First-principles data

compound; system; functional; remark; result
amorphous oxide of In and Ga in the atomic ratio 1:5; O atom (neighbours Ga at 1.88 Å (which has 4 O), Ga at 1.91 Å (5 O), Ga at 2.07 Å (5 O)), defect-free, quenched sample 3; r2SCAN; "not checked against measurements; a learned potential made the glass"; O 1s XPS binding energy shift (initial-state approximation) referenced to the mean of all O sites in the defect-free film 0.05 eV
amorphous Ga-Zn oxide (Ga:Zn = 5:1); "O atom (bonded to 3 Ga; 3.01 Å from the defect) at an O vacancy holding two H (charge +2; as one H on metal and a hydroxyl; the missing O was bonded to 2 Ga and 1 Zn; nearest metals Ga at 1.8 Å, Ga at 2.1 Å, Zn at 2.5 Å, Ga at 2.9 Å and Ga at 3.1 Å)"; r2SCAN; "not checked against measurements; a learned potential made the glass; without the cell's charged background, about 0.2 eV higher per unit of positive charge; with the core hole its sign may differ"; "O 1s XPS binding energy shift (initial-state approximation) referenced to the mean of all O sites in the defect-free film 0.67 eV; initial-state O 1s core-level shift (CLS) from the same atom's binding energy in the pristine structure 0.06 eV"
amorphous mixed oxide of indium, gallium and zinc in the atomic proportions 1:3:2; O atom (neighbours Ga at 1.89 Å (which has 5 O), Zn at 1.99 Å (4 O), Zn at 1.99 Å (4 O), Zn at 2.00 Å (4 O)), defect-free, quenched sample 8; r2SCAN; "not checked against measurements; a learned potential made the glass"; O 1s XPS binding energy shift (initial-state approximation) referenced to the mean of all O sites in the defect-free film -0.17 eV
amorphous mixed oxide of indium, gallium and zinc in the atomic proportions 3:2:1; "O atom (bonded to 1 In and 2 Ga; to 2 In and 2 Ga without the defect; 2.54 Å from the defect) at an O vacancy (charge +2; the missing O was bonded to 1 In, 1 Ga and 2 Zn; nearest metals In at 2.2 Å, Zn at 2.3 Å, Ga at 2.5 Å, Zn at 2.6 Å and In at 3.6 Å)"; r2SCAN; "not checked against measurements; a learned potential made the glass; includes a lasting rearrangement of the glass; without the cell's charged background, about 0.2 eV higher per unit of positive charge; with the core hole its sign may differ"; "O 1s XPS binding energy shift (initial-state approximation) referenced to the mean of all O sites in the defect-free film 0.88 eV; initial-state O 1s core-level shift (CLS) from the same atom's binding energy in the pristine structure 0.64 eV"
amorphous Ga-Zn oxide (Ga:Zn = 1:2); "O atom (bonded to 1 Ga and 3 Zn; to 1 Ga and 2 Zn without the defect; 2.79 Å from the defect) at interstitial H (charge -1; as a hydroxyl; nearest metals Zn at 2.2 Å, Zn at 2.4 Å, Zn at 2.5 Å, Zn at 2.6 Å and Zn at 2.7 Å)"; r2SCAN; "not checked against measurements; a learned potential made the glass; metals trap two of the electrons, and in HSE06 such forms are almost never as stable as charge +1; includes a lasting rearrangement of the glass; without the cell's charged background, about 0.2 eV higher per unit of positive charge; with the core hole its sign may differ"; "O 1s XPS binding energy shift (initial-state approximation) referenced to the mean of all O sites in the defect-free film 0.12 eV; initial-state O 1s core-level shift (CLS) from the same atom's binding energy in the pristine structure -0.08 eV"
amorphous oxide of Ga and Zn in the atomic ratio 1:5; "O atom (bonded to 1 Ga and 3 Zn; 3.86 Å from the defect) at interstitial H (charge -1; as a hydroxyl; nearest metals Zn at 2.3 Å, Zn at 2.3 Å, Zn at 2.4 Å, Zn at 2.4 Å and Zn at 2.5 Å)"; r2SCAN; "not checked against measurements; a learned potential made the glass; it may ionize in a larger cell; metals trap two of the electrons, and in HSE06 such forms are almost never as stable as charge +1; includes a lasting rearrangement of the glass; without the cell's charged background, about 0.2 eV higher per unit of positive charge; with the core hole its sign may differ"; "O 1s XPS binding energy shift (initial-state approximation) referenced to the mean of all O sites in the defect-free film -0.26 eV; initial-state O 1s core-level shift (CLS) from the same atom's binding energy in the pristine structure -0.23 eV"
amorphous oxide of In and Ga in the atomic ratio 1:2; "O atom (bonded to 1 In and 2 Ga; 2.23 Å from the defect) at interstitial H (charge +1; as a hydroxyl; nearest metals Ga at 2.5 Å, In at 2.9 Å, In at 2.9 Å, Ga at 3.0 Å and Ga at 3.2 Å)"; r2SCAN; "not checked against measurements; a learned potential made the glass; the structure isn't a minimum in HSE06; without the cell's charged background, about 0.2 eV higher per unit of positive charge; with the core hole its sign may differ"; "O 1s XPS binding energy shift (initial-state approximation) referenced to the mean of all O sites in the defect-free film -0.09 eV; initial-state O 1s core-level shift (CLS) from the same atom's binding energy in the pristine structure 0.07 eV"
amorphous oxide of In and Ga in the atomic ratio 2:1; "O atom (bonded to 3 In; 3.76 Å from the defect) at interstitial H (charge +1; as a hydroxyl; nearest metals In at 2.3 Å, Ga at 2.4 Å, Ga at 2.7 Å, In at 3.0 Å and In at 3.2 Å)"; r2SCAN; "not checked against measurements; a learned potential made the glass; without the cell's charged background, about 0.2 eV higher per unit of positive charge; with the core hole its sign may differ"; "O 1s XPS binding energy shift (initial-state approximation) referenced to the mean of all O sites in the defect-free film -0.01 eV; initial-state O 1s core-level shift (CLS) from the same atom's binding energy in the pristine structure 0.26 eV"
amorphous In-Ga-Zn oxide (In:Ga:Zn = 2:1:3); "O atom (bonded to 1 In and 3 Zn; 3.38 Å from the defect) at an O vacancy holding one H (charge -1; as H on metal; the missing O was bonded to 2 In and 2 Zn; nearest metals Zn at 1.7 Å, In at 1.8 Å, Zn at 2.0 Å, In at 2.4 Å and In at 3.5 Å)"; r2SCAN; "not checked against measurements; a learned potential made the glass; it may ionize in a larger cell; metals trap two of the electrons, and in HSE06 such forms are almost never as stable as charge +1; without the cell's charged background, about 0.2 eV higher per unit of positive charge; with the core hole its sign may differ"; "O 1s XPS binding energy shift (initial-state approximation) referenced to the mean of all O sites in the defect-free film 0.16 eV; initial-state O 1s core-level shift (CLS) from the same atom's binding energy in the pristine structure 0.10 eV"
amorphous mixed oxide of indium, gallium and zinc in the atomic proportions 1:4:1; "O atom (bonded to 1 In, 1 Ga and 1 Zn; 2.77 Å from the defect) at an O vacancy holding one H (charge -1; as H on metal; the missing O was bonded to 2 Ga and 1 Zn; nearest metals Zn at 1.6 Å, Ga at 1.7 Å, Ga at 1.9 Å, Ga at 3.2 Å and Ga at 3.2 Å)"; r2SCAN; "not checked against measurements; a learned potential made the glass; metals trap two of the electrons, and in HSE06 such forms are almost never as stable as charge +1; without the cell's charged background, about 0.2 eV higher per unit of positive charge; with the core hole its sign may differ"; "O 1s XPS binding energy shift (initial-state approximation) referenced to the mean of all O sites in the defect-free film 0.07 eV; initial-state O 1s core-level shift (CLS) from the same atom's binding energy in the pristine structure 0.16 eV"
amorphous mixed oxide of indium, gallium and zinc in the atomic proportions 10:1:1; O atom (neighbours In at 2.12 Å (which has 6 O), In at 2.15 Å (5 O), In at 2.20 Å (6 O), In at 2.27 Å (5 O)), defect-free, quenched sample 7; r2SCAN; "not checked against measurements; a learned potential made the glass"; O 1s XPS binding energy shift (initial-state approximation) referenced to the mean of all O sites in the defect-free film -0.05 eV
amorphous In-Ga-Zn oxide (In:Ga:Zn = 4:1:1); "O atom (bonded to 3 In and 1 Ga; 2.87 Å from the defect) at an O vacancy holding one H (charge +1; as H on metal; the missing O was bonded to 2 In, 1 Ga and 1 Zn; nearest metals Ga at 1.9 Å, In at 2.3 Å, Zn at 2.5 Å, In at 2.7 Å and In at 3.9 Å)"; r2SCAN; "not checked against measurements; a learned potential made the glass; without the cell's charged background, about 0.2 eV higher per unit of positive charge; with the core hole its sign may differ"; "O 1s XPS binding energy shift (initial-state approximation) referenced to the mean of all O sites in the defect-free film 0.26 eV; initial-state O 1s core-level shift (CLS) from the same atom's binding energy in the pristine structure 0.07 eV"
amorphous mixed oxide of indium, gallium and zinc in the atomic proportions 2:1:2; "O atom (bonded to 2 In and 1 Ga; 2.58 Å from the defect) at interstitial H (charge -1; as H on metal; nearest metals Zn at 1.6 Å, Ga at 1.8 Å, In at 2.8 Å, In at 3.1 Å and In at 3.3 Å)"; r2SCAN; "not checked against measurements; a learned potential made the glass; usually not the lowest form at this charge; without the cell's charged background, about 0.2 eV higher per unit of positive charge; with the core hole its sign may differ"; "O 1s XPS binding energy shift (initial-state approximation) referenced to the mean of all O sites in the defect-free film 0.32 eV; initial-state O 1s core-level shift (CLS) from the same atom's binding energy in the pristine structure -0.20 eV"
amorphous Ga2O3; "O atom (bonded to 3 Ga; 3.69 Å from the defect) at an O vacancy holding one H (charge +1; as H on metal; the missing O was bonded to 3 Ga; nearest metals Ga at 1.9 Å, Ga at 2.2 Å, Ga at 2.2 Å, Ga at 3.2 Å and Ga at 3.4 Å)"; r2SCAN; "not checked against measurements; a learned potential made the glass; without the cell's charged background, about 0.2 eV higher per unit of positive charge; with the core hole its sign may differ"; "O 1s XPS binding energy shift (initial-state approximation) referenced to the mean of all O sites in the defect-free film 0.15 eV; initial-state O 1s core-level shift (CLS) from the same atom's binding energy in the pristine structure 0.11 eV"
amorphous In-Zn oxide (In:Zn = 2:1); O atom (neighbours In at 2.08 Å (which has 6 O), In at 2.12 Å (5 O), In at 2.14 Å (5 O)), defect-free, quenched sample 4; r2SCAN; "not checked against measurements; a learned potential made the glass"; O 1s XPS binding energy shift (initial-state approximation) referenced to the mean of all O sites in the defect-free film -0.64 eV
amorphous mixed oxide of indium, gallium and zinc in the atomic proportions 1:1:2; "O atom (bonded to 2 In and 2 Zn; 3.63 Å from the defect) at an O vacancy holding one H (charge +1; as H on metal; the missing O was bonded to 1 Ga and 2 Zn; nearest metals Ga at 1.9 Å, Zn at 1.9 Å, Zn at 2.5 Å, Ga at 3.3 Å and Zn at 3.4 Å)"; r2SCAN; "not checked against measurements; a learned potential made the glass; without the cell's charged background, about 0.2 eV higher per unit of positive charge; with the core hole its sign may differ"; "O 1s XPS binding energy shift (initial-state approximation) referenced to the mean of all O sites in the defect-free film 0.13 eV; initial-state O 1s core-level shift (CLS) from the same atom's binding energy in the pristine structure 0.28 eV"
amorphous oxide of In and Ga in the atomic ratio 3:1; "O atom (bonded to 4 In; 2.94 Å from the defect) at an O vacancy (charge +2; the missing O was bonded to 4 In; nearest metals In at 2.5 Å, In at 2.6 Å, In at 2.7 Å, In at 2.8 Å and Ga at 2.9 Å)"; r2SCAN; "not checked against measurements; a learned potential made the glass; without the cell's charged background, about 0.2 eV higher per unit of positive charge; with the core hole its sign may differ"; "O 1s XPS binding energy shift (initial-state approximation) referenced to the mean of all O sites in the defect-free film 0.29 eV; initial-state O 1s core-level shift (CLS) from the same atom's binding energy in the pristine structure 0.16 eV"
amorphous oxide of Ga and Zn in the atomic ratio 1:1; "O atom (bonded to 1 Ga and 3 Zn; 3.98 Å from the defect) at interstitial H (charge -1; as a hydroxyl; nearest metals Zn at 2.5 Å, Zn at 2.6 Å, Zn at 3.0 Å, Ga at 3.0 Å and Zn at 3.2 Å)"; r2SCAN; "not checked against measurements; a learned potential made the glass; metals trap two of the electrons; without the cell's charged background, about 0.2 eV higher per unit of positive charge; with the core hole its sign may differ"; "O 1s XPS binding energy shift (initial-state approximation) referenced to the mean of all O sites in the defect-free film 0.22 eV; initial-state O 1s core-level shift (CLS) from the same atom's binding energy in the pristine structure -0.01 eV"
amorphous mixed oxide of indium, gallium and zinc in the atomic proportions 2:3:1; "O atom (bonded to 3 Ga and 1 Zn; 3.61 Å from the defect) at an O vacancy with one H 2.9 Å away (charge -1; as H on metal; the missing O was bonded to 1 In and 2 Ga; the metals nearest to the vacant site are Ga at 1.4 Å, Ga at 1.6 Å, In at 2.2 Å, Ga at 2.8 Å and Ga at 3.5 Å)"; r2SCAN; "not checked against measurements; a learned potential made the glass; metals trap two of the electrons, and in HSE06 such forms are almost never as stable as charge +1; without the cell's charged background, about 0.2 eV higher per unit of positive charge; with the core hole its sign may differ"; "O 1s XPS binding energy shift (initial-state approximation) referenced to the mean of all O sites in the defect-free film 0.30 eV; initial-state O 1s core-level shift (CLS) from the same atom's binding energy in the pristine structure -0.09 eV"
amorphous mixed oxide of indium, gallium and zinc in the atomic proportions 1:3:6; "O atom (bonded to 1 Ga and 3 Zn; 1.53 Å from the defect) at interstitial H (charge +1; as a hydroxyl; nearest metals Ga at 2.2 Å, Zn at 2.3 Å, Zn at 2.3 Å, Zn at 2.7 Å and Zn at 2.8 Å)"; r2SCAN; "not checked against measurements; a learned potential made the glass; includes a lasting rearrangement of the glass; without the cell's charged background, about 0.2 eV higher per unit of positive charge; with the core hole its sign may differ"; "O 1s XPS binding energy shift (initial-state approximation) referenced to the mean of all O sites in the defect-free film -0.12 eV; initial-state O 1s core-level shift (CLS) from the same atom's binding energy in the pristine structure 0.15 eV"
amorphous oxide of In and Zn in the atomic ratio 1:5; "O atom (bonded to 4 Zn; 3.12 Å from the defect) at an O vacancy (charge +2; the missing O was bonded to 4 Zn; nearest metals Zn at 2.2 Å, Zn at 2.2 Å, Zn at 2.3 Å, Zn at 2.6 Å and In at 2.9 Å)"; r2SCAN; "not checked against measurements; a learned potential made the glass; without the cell's charged background, about 0.2 eV higher per unit of positive charge; with the core hole its sign may differ"; "O 1s XPS binding energy shift (initial-state approximation) referenced to the mean of all O sites in the defect-free film 0.35 eV; initial-state O 1s core-level shift (CLS) from the same atom's binding energy in the pristine structure 0.03 eV"
amorphous oxide of In and Ga in the atomic ratio 1:1; "O atom (bonded to 2 In and 2 Ga; 3.17 Å from the defect) at an O vacancy with one H 3.2 Å away (charge -1; as H on metal; the missing O was bonded to 3 In and 1 Ga; the metals nearest to the vacant site are Ga at 1.7 Å, In at 1.8 Å, In at 2.5 Å, Ga at 3.6 Å and Ga at 3.7 Å)"; r2SCAN; "not checked against measurements; a learned potential made the glass; metals trap two of the electrons, and in HSE06 such forms are almost never as stable as charge +1; without the cell's charged background, about 0.2 eV higher per unit of positive charge; with the core hole its sign may differ"; "O 1s XPS binding energy shift (initial-state approximation) referenced to the mean of all O sites in the defect-free film 0.14 eV; initial-state O 1s core-level shift (CLS) from the same atom's binding energy in the pristine structure 0.32 eV"
amorphous oxide of In and Zn in the atomic ratio 1:2; "O atom (bonded to 2 In and 2 Zn; 2.85 Å from the defect) at interstitial H (charge +1; as a hydroxyl; nearest metals Zn at 2.4 Å, Zn at 2.5 Å, In at 2.7 Å, In at 2.7 Å and Zn at 3.0 Å)"; r2SCAN; "not checked against measurements; a learned potential made the glass; without the cell's charged background, about 0.2 eV higher per unit of positive charge; with the core hole its sign may differ"; "O 1s XPS binding energy shift (initial-state approximation) referenced to the mean of all O sites in the defect-free film -0.02 eV; initial-state O 1s core-level shift (CLS) from the same atom's binding energy in the pristine structure 0.10 eV"
underdense amorphous InGaZnO4 of density 5.53 g/cm³; "O atom (of a hydroxyl; neighbours Ga at 1.95 Å (which has 4 O), Zn at 1.98 Å (4 O); H at 1.002 Å; 1.0 Å from the defect) at interstitial H (charge +1; as a hydroxyl; nearest metals Ga at 2.3 Å, Zn at 2.3 Å, Zn at 2.7 Å, Ga at 2.8 Å and In at 3.0 Å)"; r2SCAN; "not checked against measurements; a learned potential made the glass; without the cell's charged background, about 0.2 eV higher per unit of positive charge; with the core hole its sign may differ"; "O 1s XPS binding energy shift (initial-state approximation) referenced to the mean of all O sites in the defect-free film 0.67 eV; initial-state O 1s core-level shift (CLS) from the same atom's binding energy in the pristine structure 0.69 eV"
amorphous oxide of In and Zn in the atomic ratio 5:1; "O atom (bonded to 2 In and 2 Zn; 2.67 Å from the defect) at interstitial H (charge -1; as H on metal; nearest metals In at 1.9 Å, In at 1.9 Å, In at 3.1 Å, In at 3.3 Å and Zn at 3.4 Å)"; r2SCAN; "not checked against measurements; a learned potential made the glass; usually not the lowest form at this charge; without the cell's charged background, about 0.2 eV higher per unit of positive charge; with the core hole its sign may differ"; "O 1s XPS binding energy shift (initial-state approximation) referenced to the mean of all O sites in the defect-free film 0.20 eV; initial-state O 1s core-level shift (CLS) from the same atom's binding energy in the pristine structure -0.28 eV"
amorphous Ga-Zn oxide (Ga:Zn = 2:1); "O atom (bonded to 3 Ga; 3.17 Å from the defect) at an O vacancy (charge +2; the missing O was bonded to 2 Ga and 1 Zn; nearest metals Ga at 2.0 Å, Ga at 2.4 Å, Zn at 2.9 Å, Ga at 3.0 Å and Zn at 3.7 Å)"; r2SCAN; "not checked against measurements; a learned potential made the glass; includes a lasting rearrangement of the glass; without the cell's charged background, about 0.2 eV higher per unit of positive charge; with the core hole its sign may differ"; "O 1s XPS binding energy shift (initial-state approximation) referenced to the mean of all O sites in the defect-free film 0.37 eV; initial-state O 1s core-level shift (CLS) from the same atom's binding energy in the pristine structure -0.17 eV"
amorphous In2O3; "O atom (bonded to 3 In; 3.18 Å from the defect) at an O vacancy with one H 3.3 Å away (charge -1; as H on metal; the missing O was bonded to 3 In; the metals nearest to the vacant site are In at 1.4 Å, In at 1.9 Å, In at 2.3 Å, In at 3.1 Å and In at 3.8 Å)"; r2SCAN; "not checked against measurements; a learned potential made the glass; metals trap two of the electrons, and in HSE06 such forms are almost never as stable as charge +1; without the cell's charged background, about 0.2 eV higher per unit of positive charge; with the core hole its sign may differ"; "O 1s XPS binding energy shift (initial-state approximation) referenced to the mean of all O sites in the defect-free film -0.06 eV; initial-state O 1s core-level shift (CLS) from the same atom's binding energy in the pristine structure -0.06 eV"
amorphous oxide of In and Zn in the atomic ratio 1:1; "O atom (bonded to 3 In and 1 Zn; 3.79 Å from the defect) at interstitial H (charge +1; as a hydroxyl; nearest metals In at 2.6 Å, In at 2.7 Å, In at 2.8 Å, Zn at 3.0 Å and In at 3.1 Å)"; r2SCAN; "not checked against measurements; a learned potential made the glass; without the cell's charged background, about 0.2 eV higher per unit of positive charge; with the core hole its sign may differ"; "O 1s XPS binding energy shift (initial-state approximation) referenced to the mean of all O sites in the defect-free film 0.52 eV; initial-state O 1s core-level shift (CLS) from the same atom's binding energy in the pristine structure 0.21 eV"
amorphous mixed oxide of indium, gallium and zinc in the atomic proportions 3:1:1; "O atom (bonded to 1 In, 1 Ga and 1 Zn; 3.75 Å from the defect) at an O vacancy (charge +2; the missing O was bonded to 3 In and 1 Zn; nearest metals Zn at 2.1 Å, In at 2.3 Å, In at 2.4 Å, In at 2.6 Å and Ga at 3.8 Å)"; r2SCAN; "not checked against measurements; a learned potential made the glass; without the cell's charged background, about 0.2 eV higher per unit of positive charge; with the core hole its sign may differ"; "O 1s XPS binding energy shift (initial-state approximation) referenced to the mean of all O sites in the defect-free film 0.04 eV; initial-state O 1s core-level shift (CLS) from the same atom's binding energy in the pristine structure 0.16 eV"
amorphous mixed oxide of indium, gallium and zinc in the atomic proportions 5:1:6; "O atom (bonded to 2 In and 1 Zn; 2.73 Å from the defect) at an O vacancy with one H 2.1 Å away (charge -1; as H on metal; the missing O was bonded to 2 In and 2 Zn; the metals nearest to the vacant site are In at 1.4 Å, Zn at 2.2 Å, Zn at 2.6 Å, Zn at 2.7 Å and In at 2.7 Å)"; r2SCAN; "not checked against measurements; a learned potential made the glass; the structure isn't a minimum in HSE06; it may ionize in a larger cell; metals trap two of the electrons, and in HSE06 such forms are almost never as stable as charge +1; without the cell's charged background, about 0.2 eV higher per unit of positive charge; with the core hole its sign may differ"; "O 1s XPS binding energy shift (initial-state approximation) referenced to the mean of all O sites in the defect-free film -0.37 eV; initial-state O 1s core-level shift (CLS) from the same atom's binding energy in the pristine structure -0.20 eV"